{"compound": "Y4MnOSe6", "space_group": "P63mc", "method": "r2SCAN meta-GGA", "rms displacement at 298 K (Y, c) [Å]": 0.095, "rms displacement at 298 K (Y, perpendicular to c) [Å]": 0.135, "rms displacement at 298 K (Mn, c) [Å]": 0.108, "rms displacement at 298 K (Mn, perpendicular to c) [Å]": 0.112, "rms displacement at 298 K (O, c) [Å]": 0.085, "rms displacement at 298 K (O, perpendicular to c) [Å]": 0.087}
{"compound": "Rb2Al2Sb3", "space_group": "C2/m", "method": "r2SCAN+rVV10", "rms displacement at 298 K (Sb, a) [Å]": 0.114, "rms displacement at 298 K (Sb, b) [Å]": 0.161, "rms displacement at 298 K (Sb, c) [Å]": 0.114}
{"compound": "CaAg2Se2", "space_group": "P-3m1", "method": "r2SCAN meta-GGA", "rms displacement at 298 K (Ag, c) [Å]": 0.143, "rms displacement at 298 K (Ag, perpendicular to c) [Å]": 0.154, "rms displacement at 298 K (Ca, c) [Å]": 0.116, "rms displacement at 298 K (Ca, perpendicular to c) [Å]": 0.110, "rms displacement at 298 K (Se, c) [Å]": 0.101, "rms displacement at 298 K (Se, perpendicular to c) [Å]": 0.105}
{"compound": "Ca4Bi2Te", "space_group": "I-42d", "method": "r2SCAN+rVV10", "rms displacement at 298 K (Ca, c) [Å]": 0.116, "rms displacement at 298 K (Ca, perpendicular to c) [Å]": 0.113, "rms displacement at 298 K (Bi, c) [Å]": 0.099, "rms displacement at 298 K (Bi, perpendicular to c) [Å]": 0.099, "rms displacement at 298 K (Te, c) [Å]": 0.116, "rms displacement at 298 K (Te, perpendicular to c) [Å]": 0.103}
{"compound": "Ba2La2NiTe2O12", "space_group": "R-3", "method": "r2SCAN+U", "rms displacement at 298 K (Ba, c) [Å]": 0.095, "rms displacement at 298 K (Ba, perpendicular to c) [Å]": 0.084, "rms displacement at 298 K (La, c) [Å]": 0.071, "rms displacement at 298 K (La, perpendicular to c) [Å]": 0.072, "rms displacement at 298 K (Ni, c) [Å]": 0.073, "rms displacement at 298 K (Ni, perpendicular to c) [Å]": 0.067}
{"compound": "Ba2Ge2Se5", "space_group": "Pnma", "method": "r2SCAN+rVV10", "rms displacement at 298 K (Ba, a) [Å]": 0.119, "rms displacement at 298 K (Ba, b) [Å]": 0.108, "rms displacement at 298 K (Ba, c) [Å]": 0.124, "rms displacement at 298 K (Ge, a) [Å]": 0.113, "rms displacement at 298 K (Ge, b) [Å]": 0.132, "rms displacement at 298 K (Ge, c) [Å]": 0.117}
{"compound": "CsTlO2", "space_group": "R-3m", "method": "r2SCAN meta-GGA", "rms displacement at 298 K (Cs, c) [Å]": 0.128, "rms displacement at 298 K (Cs, perpendicular to c) [Å]": 0.100, "rms displacement at 298 K (Tl, c) [Å]": 0.092, "rms displacement at 298 K (Tl, perpendicular to c) [Å]": 0.083, "rms displacement at 298 K (O, c) [Å]": 0.098, "rms displacement at 298 K (O, perpendicular to c) [Å]": 0.105}
{"compound": "tantalum (Ta)", "space_group": "P-421m", "method": "r2SCAN meta-GGA", "rms displacement at 298 K (Ta, c) [Å]": 0.069, "rms displacement at 298 K (Ta, perpendicular to c) [Å]": 0.064}